DFT results

At the r2SCAN+U level, strontium vanadium oxide (Sr<sub>3</sub>V<sub>5</sub>O<sub>12</sub>) (I4<sub>1</sub>/acd, tetragonal) shows an E<sub>form</sub> of -2.81 eV per atom.
According to DFT-r2SCAN, Y<sub>4</sub>BS<sub>3</sub> (Cmmm, orthorhombic) has an avg. Im ε<sub>inter</sub> for λ from 800 to 2500 nm of 9.8.
According to r2SCAN+rVV10, iodine heptafluoride (IF<sub>7</sub>) (Aea2, orthorhombic) has an effective mass of holes in the c direction of 5.7 m_0.
According to DFT-r2SCAN, intermetallic BaCu<sub>4</sub>Ga<sub>4</sub> (I4/m, tetragonal) has an orbital-resolved DOS at E<sub>F</sub> for Ba 5d (eV⁻¹ per Ba atom) of 0.47, an orbital-resolved DOS at E<sub>F</sub> for Cu 3d (eV⁻¹ per Cu atom) of 0.039, an orbital-resolved DOS at E<sub>F</sub> for Ga 4s (eV⁻¹ per Ga atom) of 0.033 and an orbital-resolved DOS at E<sub>F</sub> for Ga 4p (eV⁻¹ per Ga atom) of 0.14.
According to DFT-r2SCAN, barium platinum germanide (BaPtGe<sub>2</sub>) (Cmcm, orthorhombic) has a λ<sub>dip</sub> (reflectance) of 390 nm and a reflectance at the local minimum of the reflection spectrum of 38 %.
According to DFT-r2SCAN, LiPdPtGa (I-4m2) has an absolute value of the nuclear quadrupole coupling constant of palladium of 76.0 MHz, a max. NQR freq. (Pd) of 22.8 MHz, an EFG tensor eigenvalue V<sub>zz</sub> for Ga of -1.96 ×10²¹ V/m², an EFG asymmetry parameter η at the Ga site of 0.00, an absolute value of the nuclear quadrupole coupling constant of gallium of 8.09 MHz and a max. NQR freq. (Ga) of 4.05 MHz.
At the DFT-HSE06 level, SmSnF7 (P21/c) (remark: 4f levels left out) shows a calculated minimum direct energy gap of 7.66 eV, a calculated E<sub>g</sub> (with SOC) of 7.66 eV and a calculated direct band gap with SOC of 7.66 eV.
According to DFT-r2SCAN, Ag2ZnGa8 (C2/m) has an orbital-resolved DOS at E<sub>F</sub> for Ag 4d (eV⁻¹ per Ag atom) of 0.053, an orbital-resolved DOS at E<sub>F</sub> for Zn 3d (eV⁻¹ per Zn atom) of 0.011, an orbital-resolved DOS at E<sub>F</sub> for Ga 4s (eV⁻¹ per Ga atom) of 0.077 and an orbital-resolved DOS at E<sub>F</sub> for Ga 4p (eV⁻¹ per Ga atom) of 0.29.
According to DFT-r2SCAN, CeNiP (P63/mmc) has a 5d orbital population per Ce atom (occupied states) of 2.4, a normalized first moment of the occupied Ce 5d projected density of states about E<sub>F</sub> of -2.93 eV, a 4f orbital population per Ce atom (occupied states) of 1.1, a normalized first moment of the occupied Ce 4f projected density of states about E<sub>F</sub> of -0.66 eV, a 3d orbital population per Ni atom (occupied states) of 8.8 and a normalized first moment of the occupied Ni 3d projected density of states about E<sub>F</sub> of -2.20 eV.
According to r2SCAN+rVV10, W<sub>2</sub>MoTe<sub>4</sub>Se<sub>2</sub> (P3m1, trigonal) has an in-plane (ab) electron effective mass of 0.31 m_0.
At the DFT-r2SCAN level, sodium copper hafnium sulfide (NaCuHfS<sub>3</sub>) (P2<sub>1</sub>/m, monoclinic) shows an energy separation ΔE to the next valence band of 0.43 eV.
According to DFT-r2SCAN, inverse perovskite Sm<sub>3</sub>InN has a ħω_p of 3.23 eV, a r.m.s. Fermi speed of 5.18 ×10⁵ m/s and a product of electrical resistivity ρ and carrier mean free path λ of 24.4 ×10⁻¹⁶ Ω m².
At the DFT-r2SCAN level, strontium carbide (SrC<sub>2</sub>) (Immm, orthorhombic) shows an effective electron mass in the c direction of 0.42 m_0, an electron effective mass along the b axis of 0.87 m_0 and an electron effective mass along the a axis of 1.2 m_0.
At the r2SCAN shifted to the HSE06 gap with spin–orbit coupling level, intermetallic Ca<sub>2</sub>Bi (I4/mmm, tetragonal) shows a calculated absorption onset energy minus bandgap of 0.25 eV, a lowest photon energy with direct absorption coefficient α<sub>dir</sub> ≥ 10 μm⁻¹ of 1.70 eV, a coefficient of direct absorption for 589 nm light of 24 per μm and an ideal solar cell efficiency for a 0.5 μm thick absorber with direct absorption only of 10.8 %.
At the DFT-r2SCAN level, the 99Ru Mössbauer spectrum of Sr2GdRuO6 (P21/c) shows a Ru Mössbauer isomer shift with respect to ruthenium metal of 0.07 mm/s.
According to DFT-r2SCAN, palladium (Pd) (I4/mmm, tetragonal) has a real dielectric function ε<sub>1</sub>(633 nm) of -18 and an imaginary dielectric function ε<sub>2</sub>(633 nm) of 14.
According to r2SCAN+rVV10 shifted to the HSE06 gap, thallium promethium magnesium bromide (TlPmMgBr<sub>6</sub>) (P-31c, trigonal) has a long-wavelength limit of the optical refractive index n<sub>∞</sub> of 1.90, an ε<sub>∞</sub> of 3.60, a 589 nm refractive index of 1.95, a long-wavelength birefringence of 0.016, a birefringence at a wavelength of 589 nm of 0.016 and an Abbe number (ν<sub>d</sub>) of 23.
At the r2SCAN+rVV10 shifted to the HSE06 gap level, RbScGeBr6 (P312) shows an ordinary index n<sub>o</sub> at 589 nm (E ⊥ c) of 2.07 and a c-axis refractive index at 589 nm of 1.95.
According to r2SCAN+rVV10, Cs3Pu2Cl7 (I4/mmm) has an E<sub>form</sub> of -2.29 eV per atom.
According to DFT-r2SCAN, Ru3PdGa4 (Pmmm) has an imaginary dielectric function ε<sub>2</sub> (interband only) at 0.5 eV of 37, an imaginary dielectric function ε<sub>2</sub> (interband only) at 0.75 eV of 32, an imaginary dielectric function ε<sub>2</sub> (interband only) at 1 eV of 18, an imaginary dielectric function ε<sub>2</sub> (interband only) at 1.25 eV of 13, an imaginary dielectric function ε<sub>2</sub> (interband only) at 1.5 eV of 12 and an imaginary dielectric function ε<sub>2</sub> (interband only) at 2 eV of 15.
At the r2SCAN+U level, Co2FeSnO6 (R3) shows an elastic shear modulus of 89.6 GPa, a Young's modulus (Y) of 234 GPa, a Poisson's ratio σ of 0.30, a crystal density of 6.25 g cm⁻³, a K of 198 GPa and an elastic anisotropy index Aᵁ of 0.04.
At the r2SCAN+rVV10 level, Ta<sub>3</sub>MoSeS<sub>7</sub> (R3m, rhombohedral) shows a DOS(E<sub>F</sub>) of 0.47 per eV per atom.
According to r2SCAN+rVV10 shifted to the HSE06 gap, CeAg2CuCl8 (P-1) has a calculated absorption onset energy minus bandgap of 0.02 eV, a lowest photon energy with direct absorption coefficient α<sub>dir</sub> ≥ 10 μm⁻¹ of 1.64 eV, a coefficient of direct absorption for 589 nm light of 29 per μm and an ideal solar cell efficiency for a 0.5 μm thick absorber with direct absorption only of 29.9 %.
According to DFT-r2SCAN, intermetallic LaCuAl (C2/m, monoclinic) has a nearest-neighbour Cu–Al distance of 2.50 angstrom and a nearest-neighbour La–Cu distance of 2.86 angstrom.